Computed values

1. O vacancy with extra NH, near the a-HfO2/a-InGaZn4O7 interface, in the amorphous HfO2, 0.2 Å away from interface 1: HISS (remark: one site in one model; the passivant doesn't stay bonded at the defect; the defect moves or rebonds away from this site; a nearby site is lower; a lower state of another sort isn't counted; includes a wider rearrangement of the stack; the same calculation in HSE06 missed its lab check) thermodynamic charge-state transition energy (+5/+4) measured from the valence band top of amorphous InGaZn4O7 1.36 eV
2. amorphous 3:2:1 indium-gallium-zinc oxide, In atom (bonded to 5 O and 1 H; to 5 O without the defect; 2.22 Å from the defect) at an O vacancy holding one H (charge -1; as H on metal; the missing O was bonded to 2 In, 1 Ga and 1 Zn; nearest metals Ga at 1.9 Å, Zn at 2.1 Å, In at 2.2 Å, In at 2.4 Å and In at 3.6 Å): LAK on r2SCAN geometries (remark: such values missed their lab check, which had only other elements; a learned potential made the glass; it may ionize in a larger cell; metals trap two of the electrons, and in HSE06 such forms are almost never as stable as charge +1) ¹¹⁵In quadrupolar coupling constant C_Q -289 MHz
3. Si0.5Ge0.5(100)-(2×1), with one H on each dimer atom, O atom (in C4H10AlO; bonded to C and Al) of the adsorbed product of the step Si-H* + AlMe2(OiPr) → Si-AlMe(OiPr)* + CH4, coverage 0.82 per nm²: r2SCAN on r2SCAN+rVV10 geometries (remark: one random arrangement of the alloy; the product may have lower forms) ground-state q_Bader(O) -1.39 e, Bader charge on O in the core-hole state, including the charge of the hole -0.78 e, extra electrons in the adsorbate's Bader volumes with the core hole relative to the ground state (overestimate of charge transfer) 0.25
4. amorphous Ga-Zn oxide (Ga:Zn = 5:1), O atom (neighbours Ga at 1.83 Å (which has 4 O), Ga at 1.85 Å (3 O), Ga at 1.90 Å (5 O); 3.36 Å from the defect) at an O vacancy holding one H (charge 0; as H on metal; the missing O was bonded to 3 Ga; nearest metals Ga at 1.6 Å, Ga at 1.7 Å, Ga at 2.3 Å, Ga at 3.3 Å and Ga at 3.4 Å): r2SCAN meta-GGA (remark: a learned potential made the glass; this form is never the stable one in HSE06) integrated s spin density within the atom's PAW sphere 0.007 electrons, atomic p spin population (PAW sphere) 0.052 electrons